Er2Fe3Ga (R-3m) was studied in r²SCAN (remark: 4f moments left out), where its maximum local magnetic moment equals 2.53 Bohr magnetons, its μ_0M_s equals 0.00 T, its absolute spin polarisation at the Fermi level equals 0.00 % and its energy of the lowest non-ferromagnetic order relative to the ferromagnetic state equals -80 meV per magnetic atom.
A (0001)-oriented surface of MgGa2S4 (magnesium thiogallate) (P-3m1) was studied in r2SCAN+rVV10, where its specific surface energy equals 0.1 J/m^2.
Within HSE, orthorhombic indium tungstate is found to have a computed band gap of 6.2 eV.
Within r²SCAN, CuGaHg2S4 (I-42m) (temperature: 300) is found to have a κL along the highest-κ direction at 300 K (r2SCAN, BTE) of 1.36 W/mK, a Tr(κL)/3 of the isotopically pure material at 300 K (BTE, r2SCAN functional) of 1.16 W/mK, a relative weight of four-phonon processes in the scattering of heat-conducting phonons at 300 K (r2SCAN Boltzmann transport) of 33.1 %, a mean free path above which phonons carry half of the heat at 300 K (Boltzmann transport, r²SCAN) of 6.5 nm, a lattice contribution to the thermal conductivity along a at 300 K (Boltzmann transport, r2SCAN functional) of 1.36 W/mK and a r2SCAN lattice thermal conductivity κL in the b direction at 300 K from the phonon Boltzmann equation of 1.36 W/mK.
Al2GaP3 (Cc) was studied in HSE, where its highest principal lattice thermal conductivity at 300 K from the Peierls–Boltzmann equation with the HSE06 hybrid functional equals 42.78 W/mK.
ordered Mg0.2Zn0.8Se (P3m1) was studied in HSE, where its computed lowest direct bandgap equals 2.45 eV, its density equals 4.75 g/cm^3 and its energy relative to the most stable decomposition products equals 11 meV per atom.
Within r2SCAN with independent particles and r2SCAN0's gap, B2K3O6Sc (P-3m1) (gap: own, wavelength: 589, thickness: 500) is found to have a polarization-dependent absorption edge shift of 0.42 eV, an α at λ = 589 nm of 0.00 per μm, a maximum theoretical power conversion efficiency (PCE) of a solar absorber layer 500 nm thick of 0.0 %, an IPA optical dielectric constant of 2.59 and an Abbe number Vd of 64.2.
Within r²SCAN, Ca3Pt4Y (I4/mmm) is found to have a density of 9.83 g/cm^3, an energy relative to the most stable decomposition products of 30 meV per atom, a cohesion energy of 5.18 eV/atom and a D(EF) of 0.31 per eV per atom.
MgZnO2 (Pna21) was studied in an independent-particle absorption spectrum (r2SCAN, shifted to HSE06's gap), where its computed absorption onset relative to the band gap equals 0.02 eV, its birefringence (λ = 589 nm) equals 0.012 and its refractive index at 589 nm equals 1.80.
Within r²SCAN, ordered Hg0.75Zn0.25Te(101) (I-42m) is found to have a specific surface energy of 0.2 J/m^2.
AcSb (Fm-3m) was studied in r²SCAN, where its net magnetic moment μ equals 0.0 μB/atom.
Mg2N3Ta (Cmc21) was studied in HSE, where its computed lowest direct bandgap equals 4.32 eV.